Computed values

- YNi12B6 (space group R-3m): DFT (PBE) lattice constant a 9.472 Å, lattice constant c 7.367 Å